First-principles data

monoclinic ZnMg2Te3 [Cc, No. 9], temperature: 300, mass of: Zn, mass: 24.3 by Boltzmann equation in the hybrid HSE06, with Zn's mass set to 24.3 -> 4ph share of the total scattering rate of heat-carrying phonons at 300 K (HSE06 phonon BTE, mass substitution on one element) 16.9 %, 50% heat accumulation mean free path Λ50 at 300 K from the Boltzmann transport equation (HSE06, mass substitution on one element) 228.9 nm, HSE06 phonon BTE thermal conductivity in the a direction at 300 K with a modified mass for one atomic species 13.65 W m-1 K-1, b-axis lattice thermal conductivity κ_lat at 300 K with mass substitution on one element (HSE06, phonon BTE) 11.78 W m-1 K-1, c-axis κL at 300 K (HSE06, phonon BTE, one element's mass modified) 13.53 W m-1 K-1